First-principles data

We ran r2SCAN+rVV10 with HSE06 band edges on copper in an interstitial position in orthorhombic Sb₂Se₃ (remark: a lower state may be missing) and found that its zero phonon line (electron capture at charge +3) is 1.05 eV, its relaxation energy (electron capture at charge +3) is 0.83 eV and its classical barrier to nonradiative capture (electron capture at charge +3) is 0.01 eV.
We ran HSE06 on a palladium-on-niobium substitution in ferroelectric LiNbO₃ (remark: a charge may not be stable) and found that its zero phonon line (hole capture at charge -2) is 2.95 eV, its relaxation energy (hole capture at charge -2) is 1.15 eV, its mean phonon energy (hole capture at charge -2) is 78 meV, its lower bound on the Huang Rhys factor (hole capture at charge -2) is 14.7, its classical barrier to nonradiative capture (hole capture at charge -2) is 0.71 eV and its emission peak if radiative (hole capture at charge -2) is 1.80 eV.
When Mn on Al's site in Al2SbAs (space group P-4m2) (an ordered alloy) is calculated with HSE06 (remark: this method missed its lab check on levels), the zero phonon line (electron capture at charge 0) is 0.96 eV, the relaxation energy (electron capture at charge 0) is 0.17 eV, the mean phonon energy (electron capture at charge 0) is 35 meV, the lower bound on the Huang Rhys factor (electron capture at charge 0) is 4.9, the classical barrier to nonradiative capture (electron capture at charge 0) is 0.89 eV and the emission peak if radiative (electron capture at charge 0) is 0.79 eV.
We ran DD-RSH-CAM on a gold-on-carbon substitution in Si₂CN₄ (space group Aea2) and found that its zero phonon line (hole capture at charge -2) is 4.21 eV, its relaxation energy (hole capture at charge -2) is 1.09 eV, its mean phonon energy (hole capture at charge -2) is 84 meV, its classical barrier to nonradiative capture (hole capture at charge -2) is 2.23 eV, its emission peak if radiative (hole capture at charge -2) is 3.12 eV and its emission width at 300 K (hole capture at charge -2) is 0.74 eV.
When a silver-on-aluminum substitution in Ga₇AlAs₈ (space group F-43m) (an ordered alloy) is calculated with HSE06 (remark: may be too deep), the zero phonon line (electron capture at charge -1) is 0.62 eV, the relaxation energy (electron capture at charge -1) is 0.10 eV, the mean phonon energy (electron capture at charge -1) is 25 meV, the lower bound on the Huang Rhys factor (electron capture at charge -1) is 3.9, the classical barrier to nonradiative capture (electron capture at charge -1) is 0.69 eV and the emission peak if radiative (electron capture at charge -1) is 0.52 eV.
When a chlorine-on-arsenic substitution in luzonite Ga₃AlAs₄ (an ordered alloy) is calculated with r2SCAN with HSE06 band edges, the zero phonon line (hole capture at charge 0) is 1.04 eV, the relaxation energy (hole capture at charge 0) is 1.17 eV and the classical barrier to nonradiative capture (hole capture at charge 0) is 0.00 eV.
We ran HSE06 on a tungsten-on-aluminum substitution in Al₈SbAs₇ (space group F-43m) (an ordered alloy, on the 16e site with 3 As + 1 Sb neighbours at a mean 2.49 Å) and found that its zero phonon line (hole capture at charge 0) is 1.17 eV, its relaxation energy (hole capture at charge 0) is 0.20 eV, its mean phonon energy (hole capture at charge 0) is 28 meV, its lower bound on the Huang Rhys factor (hole capture at charge 0) is 7.1, its classical barrier to nonradiative capture (hole capture at charge 0) is 1.16 eV and its emission peak if radiative (hole capture at charge 0) is 0.97 eV.
We ran r2SCAN with HSE06 band edges on nickel in an interstitial position in zinc-blende ZnS (space group F-43m) (remark: a lower state may be missing) and found that its zero phonon line (electron capture at charge +1) is 1.69 eV, its relaxation energy (electron capture at charge +1) is 0.35 eV, its mean phonon energy (electron capture at charge +1) is 26 meV, its lower bound on the Huang Rhys factor (electron capture at charge +1) is 13.4, its classical barrier to nonradiative capture (electron capture at charge +1) is 1.29 eV and its emission width at 300 K (electron capture at charge +1) is 0.33 eV.
We ran HSE06 on Pb on Ga's site in GaAl3P4 (space group P-43m) (an ordered alloy) (remark: this method missed its lab check on levels) and found that its zero phonon line (hole capture at charge 0) is 1.76 eV, its relaxation energy (hole capture at charge 0) is 0.27 eV, its mean phonon energy (hole capture at charge 0) is 39 meV, its lower bound on the Huang Rhys factor (hole capture at charge 0) is 6.8, its classical barrier to nonradiative capture (hole capture at charge 0) is 2.09 eV and its emission peak if radiative (hole capture at charge 0) is 1.49 eV.
When an iridium-on-aluminum substitution in ScAl₇N₈ (space group Cm) (an ordered alloy, on the 2a site with 4 N neighbours at a mean 1.91 Å) is calculated with DD-RSH-CAM, the zero phonon line (electron capture at charge +1) is 3.12 eV, the relaxation energy (electron capture at charge +1) is 0.80 eV, the mean phonon energy (electron capture at charge +1) is 80 meV, the lower bound on the Huang Rhys factor (electron capture at charge +1) is 10.0, the classical barrier to nonradiative capture (electron capture at charge +1) is 1.69 eV and the emission peak if radiative (electron capture at charge +1) is 2.33 eV.
We ran r2SCAN with HSE06 band edges on a rhenium-on-gallium substitution in CuAu-ordered GaAlAs₂ (an ordered alloy) and found that its zero phonon line (electron capture at charge +1) is 1.23 eV, its relaxation energy (electron capture at charge +1) is 0.10 eV and its emission width at 300 K (electron capture at charge +1) is 0.17 eV.
When interstitial W in cubic Sc2O3 (space group Ia-3) is calculated with HSE06 (remark: a lower state may be missing; a charge may not be stable; this method missed its lab check on levels), the zero phonon line (hole capture at charge +2) is 3.07 eV, the relaxation energy (hole capture at charge +2) is 0.84 eV, the mean phonon energy (hole capture at charge +2) is 73 meV, the lower bound on the Huang Rhys factor (hole capture at charge +2) is 11.6, the classical barrier to nonradiative capture (hole capture at charge +2) is 1.47 eV and the emission peak if radiative (hole capture at charge +2) is 2.23 eV.